Calculated properties

[PET-MAD-S 1.6 (machine-learned potential)] ordered NbAs0.5P0.5 (space group Imm2) (remark: without LO-TO splitting): highest Γ-point phonon frequency = 347 1/cm
[DFT (PBE)] BaAu2PbO4 (space group C2/m) (remark: without LO-TO splitting): highest Γ-point phonon frequency = 546 1/cm
[DFT (PBE)] InGaAlN3 (space group P3m1) (remark: without LO-TO splitting): highest Γ-point phonon frequency = 723 1/cm
[DFT (PBE)] ordered Hf0.75Zr0.25O2 (space group Immm) (remark: without LO-TO splitting): highest Γ-point phonon frequency = 770 1/cm
[PBE+D3(BJ)] HfSnS2Se2 (space group Pm) (remark: without LO-TO splitting): highest Γ-point phonon frequency = 314 1/cm
[PET-OMAD-S (machine-learned potential)] Ta2NbGe6 (space group C222) (remark: without LO-TO splitting): highest Γ-point phonon frequency = 255 1/cm
[SevenNet-0 (machine-learned potential)] Ti2InN3 (space group P-3m1) (remark: without LO-TO splitting): highest Γ-point phonon frequency = 524 1/cm
[PET-OMat-S (machine-learned potential)] ZrMoP2 (space group Imm2) (remark: without LO-TO splitting): highest Γ-point phonon frequency = 370 1/cm
[DFT (PBEsol)] RbKCu2O4 (space group Amm2) (remark: without LO-TO splitting): highest Γ-point phonon frequency = 675 1/cm
[PET-OMat-S (machine-learned potential)] MnFe2Co (space group Imm2) (remark: without LO-TO splitting): highest Γ-point phonon frequency = 306 1/cm
[DFT (PBEsol)] YScInN3 (space group I4mm) (remark: without LO-TO splitting): highest Γ-point phonon frequency = 576 1/cm
[MACE-MPA-0 (machine-learned potential)] HfTiGeSi3 (space group C2) (remark: without LO-TO splitting): highest Γ-point phonon frequency = 317 1/cm
[DFT (PBE)] BeHg2Zn2Te5 (space group R3m) (remark: without LO-TO splitting): highest Γ-point phonon frequency = 457 1/cm
[DFT (PBEsol)] AuCuSn8 (space group C222) (remark: without LO-TO splitting): highest Γ-point phonon frequency = 156 1/cm
[DFT (PBE)] GaAlAsSb (space group Cm) (remark: without LO-TO splitting): highest Γ-point phonon frequency = 335 1/cm
[PET-OMat-S (machine-learned potential)] Zn5S3SeTe (space group Imm2) (remark: without LO-TO splitting): highest Γ-point phonon frequency = 301 1/cm